DFT results

Se2 W1, primary W recoil, 2H polytype, 6-fold Se-coordinated, 150-atom supercell at 0 K, r2SCAN+rVV10 lattice constants, recoil ~3° off a bond axis, pointing towards that neighbour, 3° from the nearest bond direction, 131° from the c axis, impact parameter 0.1 Å to the Se atom 2.5 Å ahead; r²SCAN molecular dynamics; peak displacement of the struck atom (6.91 eV recoil): 0.78 Å; peak displacement of the struck atom (9.95 eV recoil): 0.95 Å; peak displacement of the struck atom (11.9 eV recoil): 1.06 Å; peak displacement of the struck atom (14.3 eV recoil): 1.26 Å; peak displacement of the struck atom (15.7 eV recoil): 1.42 Å; peak displacement of the struck atom (17.2 eV recoil): 1.64 Å
GaSb [F-43m], recoiling Ga atom, bonded to 4 Sb, 144-atom cell at 0 K, kicked about 3° off [111], 3° from pointing at a bonded neighbour, on a line that passes 0.1 Å from the Sb atom 2.6 Å ahead; r²SCAN molecular dynamics (remark: the pseudopotentials are a few % off in the closest collision); peak displacement of the struck atom (13.1 eV recoil): 2.38 Å; peak displacement of the struck atom (14.3 eV recoil): 5.52 Å
Sb2 Te3, primary Te recoil, tetradymite structure, PKA bonded to 3 Sb, 140-atom supercell at 0 K, r2SCAN+rVV10 lattice constants, recoil direction [-1 0.34 0.66 -0.45], 100° off the nearest bond direction, impact parameter 1.7 Å to the Te atom 3.5 Å ahead; r²SCAN molecular dynamics; peak displacement of the struck atom (6.91 eV recoil): 2.77 Å; peak displacement of the struck atom (8.29 eV recoil): 2.99 Å; peak displacement of the struck atom (9.95 eV recoil): 3.13 Å; peak displacement of the struck atom (11.9 eV recoil): 3.27 Å; peak displacement of the struck atom (14.3 eV recoil): 3.56 Å; peak displacement of the struck atom (15.7 eV recoil): 3.72 Å
Si2N2O, recoiling Si atom, sinoite structure, axes c < b < a, bonded to 3 N and 1 O, 200-atom cell at 0 K, kicked about 3° off [010], 31° from pointing at a bonded neighbour, on a line that passes 0.9 Å from the N atom 1.5 Å ahead; r²SCAN molecular dynamics; peak displacement of the struck atom (42.8 eV recoil): 5.72 Å; peak displacement of the struck atom (46.9 eV recoil): 6.11 Å; peak displacement of the struck atom (51.4 eV recoil): 6.52 Å
O2 Si1, primary Si recoil, low-quartz structure, struck atom bound to 4 O, 0 K box of 180 atoms, launched ca. 3° off the [0001] direction and 42° off a direct hit on a bonded atom, O lying 4.3 Å ahead at a lateral offset of 0.9 Å; r²SCAN molecular dynamics; peak displacement of the struck atom (11.9 eV recoil): 0.96 Å; peak displacement of the struck atom (17.2 eV recoil): 1.40 Å; peak displacement of the struck atom (20.6 eV recoil): 1.86 Å; peak displacement of the struck atom (24.8 eV recoil): 2.95 Å; peak displacement of the struck atom (29.7 eV recoil): 3.41 Å; peak displacement of the struck atom (35.7 eV recoil): 3.85 Å
Ga1 In1 O4 Zn1, primary O recoil, layered, Ga/Zn-ordered, axes b < a < c, PKA bonded to 1 Ga and 3 In, 182-atom supercell, 0 K, recoil ~3° off [010], 43° from the closest bond direction, impact parameter 0.2 Å to the O atom 3.3 Å ahead; r²SCAN molecular dynamics; peak displacement of the struck atom (11.9 eV recoil): 2.50 Å; peak displacement of the struck atom (14.3 eV recoil): 3.06 Å; peak displacement of the struck atom (17.2 eV recoil): 4.66 Å